First-principles data

According to hybrid DFT (HSE06), MgBeCd2Te4 (space group #8) has a cell parameter a of 14.78 Å, a cell length b of 4.424 Å, a unit-cell parameter c of 7.781 Å, a D_calc of 5.086 g/cm^3, a mean NN distance of 2.635 Å and a conventional-cell β of 99.38 °.
According to DFT (PBEsol), Lu at the Cr position in C40 chromium disilicide (1 out of 9) has a cell parameter a of 4.469 Å, a unit-cell parameter c of 6.342 Å, a doped-site bond distance d_avg, averaged over the 10 nearest neighbours of 2.617 Å and a volume change per atom of 5.107 %.
According to DFT (PBEsol), Fe3AuN (space group #221) has a cell parameter a of 3.825 Å, a D_calc of 11.23 g/cm^3, a mean NN distance of 2.071 Å and a mean separation ⟨d⟩ between iron and its 2 closest neighbors of 1.913 Å.
At the DFT (r2SCAN) level, LaAu6 (space group #15) shows a cell parameter a of 7.900 Å, a cell length b of 7.929 Å, a unit-cell parameter c of 9.124 Å, a D_calc of 15.59 g/cm^3, a mean NN distance of 2.834 Å and a conventional-cell β of 99.96 °.
At the DFT (r2SCAN) level, Ca4PdO6 (space group #167) shows a cell parameter a of 9.279 Å and a unit-cell parameter c of 11.18 Å.
According to DFT (PBEsol), a (110)-oriented slab of CaYPt2 (with a thickness of about 10 Å, orientation given in the ordered crystal's own axes) has a cell parameter a of 5.764 Å, a cell length b of 10.56 Å, a mean NN distance of 2.795 Å and a geometric thickness (center to center of the outermost atoms) of 8.838 Å.
According to DFT (PBEsol), a (110)-oriented slab of HfTiNbSn (thickness t ≈ 12 Å) has a cell parameter a of 4.926 Å, a cell length b of 6.249 Å, a mean NN distance of 2.800 Å and a geometric thickness (center to center of the outermost atoms) of 10.52 Å.
At the DFT (r2SCAN) level, Mg2Sc6O (space group Fm-3m) shows a cell parameter a of 9.097 Å, a D_calc of 2.950 g/cm^3, a mean NN distance of 2.448 Å and a minimum atomic pair distance r_min of 2.228 Å.
At the DFT (r2SCAN) level, Mg at the Cu position in copper germanium telluride (space group #8) (1 out of 10) shows a cell parameter a of 7.366 Å, a cell length b of 12.70 Å, a unit-cell parameter c of 4.388 Å, a doped-site bond distance d_avg, averaged over the 4 nearest neighbours of 2.779 Å and a volume change per atom of 2.426 %.
According to DFT (r2SCAN), S at the O position (next to 2 Cu) in Ba2CuO3 (space group #71) (1 out of 15) has a cell parameter a of 3.866 Å, a cell length b of 4.188 Å, a unit-cell parameter c of 13.15 Å, a doped-site bond distance d_avg, averaged over the 2 nearest neighbours of 2.269 Å and a volume change per atom of 4.214 %.
According to hybrid DFT (HSE06), Hg at the Ag position in AgCNS (space group #58) (1 out of 8) has a cell parameter a of 7.290 Å, a cell length b of 11.53 Å, a unit-cell parameter c of 4.333 Å, an average distance from the impurity site to its closest neighbour of 2.527 Å and a volume change per atom of 3.306 %.
According to DFT (r2SCAN), K at the Ba position in monoclinic barium bismuth oxide (space group #12) (1 out of 6) has a cell parameter a of 10.60 Å, a cell length b of 6.122 Å, a unit-cell parameter c of 6.152 Å, a doped-site bond distance d_avg, averaged over the 5 nearest neighbours of 2.944 Å and a volume change per atom of -1.766 %.